{"compound": "a Σ5(210) grain boundary in Cu", "method": "LDA (CP2K, unrelaxed, basis: double-ζ polarised, grid ry: 600, mesh ang: 28, reach ang: 12, transmission mesh ang: 130)", "grain boundary specific resistivity [fΩ m²]": 0.139}
{"compound": "Mo Σ13(134) GB with two O interstitials (sites 1 and 3)", "method": "r2SCAN (CP2K, on a learned potential's structure, mesh ang: 28, transmission mesh ang: 130)", "grain boundary specific resistivity [fΩ m²]": 1.215}
{"compound": "(20-21) grain boundary in Ru with interstitial C at site 3", "method": "r2SCAN (CP2K, on a learned potential's structure, mesh ang: 28, transmission mesh ang: 130)", "grain boundary specific resistivity [fΩ m²]": 0.52}
{"compound": "Ru (11-24) grain boundary (structure 2)", "method": "LDA (CP2K, unrelaxed, basis: double-ζ polarised, grid ry: 600, mesh ang: 28, reach ang: 12, transmission mesh ang: 130)", "grain boundary specific resistivity [fΩ m²]": 0.731}